First-principles data

According to r2SCAN with half a core hole, an O atom (neighbours Ga at 1.86 Å (which has 4 O), Zn at 2.01 Å (4 O), Zn at 2.06 Å (4 O), Zn at 2.15 Å (4 O); 2.42 Å from the defect) at an O vacancy (charge +2; the missing O was bonded to 2 Ga and 1 Zn; nearest metals Zn at 1.9 Å, Ga at 2.5 Å, Ga at 2.8 Å, Ga at 2.8 Å and Ga at 3.2 Å) in amorphous Ga-Zn mixed oxide with a molar Ga-to-Zn ratio of 2:1 (1 eV line broadening, absolute energy scale set by the measured peak of ZnO) (remark: not checked against measurements; a learned potential made the glass) has a peak cross-section of the O K-edge absorption (1st of 2 peaks) of 1.04 Mb and a peak cross-section of the O K-edge absorption (2nd of 2 peaks) of 1.36 Mb.
According to HSE06-D3(BJ)//r2SCAN+rVV10, the etch step COF2(g) → COF (near the surface, with no covalent bond to it) + F (on 3 Mo) (COF2 breaking its C-F bond) on MoS2 monolayer in which one upper S atom in 16 is vacant (1.40 nm² slab model) (remark: not checked against measurements; its electronic state is in doubt) has an activation barrier (from the adsorbed state) of 2.07 eV, a transition-state energy (relative to the separated reactants) of 1.80 eV, a reverse barrier of 0.50 eV and an overall barrier (largest rise from any state to a later one) of 2.07 eV.
At the HSE06 hybrid DFT level, a sulfur substitutional complexed with a tin substitutional in c-Si (charge +1, spin 1/2, about C3v symmetry, nucleus: Si with 4 Si at 2.35 to 2.37 Å, 3.76 Å from the atom with the most spin, mean of 6 alike) (remark: probably depends on the cell's size) shows a net spin on the atom (in its Voronoi cell) of 0.012 electrons, a net s spin on the atom (in its PAW sphere) of 0.002 electrons, a net p spin on the atom (in its PAW sphere) of 0.002 electrons and a net d spin on the atom (in its PAW sphere) of 0.001 electrons.
According to HSE06 at r2SCAN's lattice, a nitrogen vacancy defect complexed with a hydrogen interstitial in wurtzite AlN (charge -2, Cs symmetry, local vibrational mode: the highest of 3) has a harmonic wavenumber of 2092 cm-1.
According to B2GP-PLYP-D3(BJ)//ωB97X-D3(BJ), gaseous SbMe2Ph (name: dimethyl(phenyl)antimony) (remark: not checked against measurements) has a vertical ionization energy of 8.30 eV and an adiabatic ionization energy of 7.65 eV.
At the HSE06 hybrid DFT level, arsenic replacing oxygen in α-Al2O3 (R-3c, no. 167) (net magnetization 0 μB (q = +5), 1 μB (q = +4)) (remark: it has rearranged away from the named sites; an unsure charge correction) shows a transition level above valence band (+5/+4) of 2.20 eV and a transition level below conduction band (+5/+4) of 5.92 eV.
According to r2SCAN meta-GGA, hafnium replacing aluminum in luzonite Ga3AlAs4 (P-43m, no. 215) (ordered alloy) has a Bader charge of the Hf atom (defect charge +1) of 1.85 e and a Bader charge of the Hf atom (defect charge 0) of 1.66 e.
According to RPBE//rev-vdW-DF2, the reaction Si3H8* → SiH3SiHSiH3* + H* on Si-terminated NbSi2(10-12) precovered with 7.8 CH3O per nm² (1.53 nm² cell) (remark: the surface itself rearranges; the barrier may be too low, as DFT didn't follow the whole path) has an energy of the transition state relative to the gas-phase reactant of 2.75 eV.
According to DFT-LDA, a 4-layer GaSe slab in the AbbA/BccB/CbbC/BaaB stacking order (bottom-up stacking notation, uppercase anions) (remark: not checked against measurements) has a valence band maximum relative to the vacuum above of -5.369 eV and a conduction band minimum relative to the vacuum above of -4.164 eV.
According to r2SCAN+rVV10, the etch step (*N)2(*NH)SnF + HCl(g) → (*N)2SnClF···*NH2 (HCl adding across the Sn-N back bond (to *NH); Sn in place of the reacting Si atom) on NH2/NH-terminated β-Si3N4(0001) (6.0 NH2/nm², 6.0 NH/nm²) (1.50 nm² slab model) (remark: charges from the smooth valence density) has a total Bader charge of the atoms that came from the gas (after the step, with any gaseous product gone) of -0.14 e.
According to optB88-vdW on rev-vdW-DF2 geometries, an ordered monolayer of C6H6O (R-OH → RO* + ½ H2, R = phenyl) on bare TiN(100) (3.2 molecules per nm², 2 per cell) (remark: not checked against measurements; a ring has leant over, and binds through its carbons) has a reaction energy per molecule (from the uncoated surface and the gas, negative if favourable) of -2.05 eV.
According to RPBE//rev-vdW-DF2, the reaction Al(N(CH3)2)(iPr-amd)* → Al(N(CH3)2)* + iPr-amd* on Al-terminated NiAl(100) (iPr-amd: N,N'-diisopropylacetamidinate) has an activation barrier from the adsorbed reactant of 0.41 eV.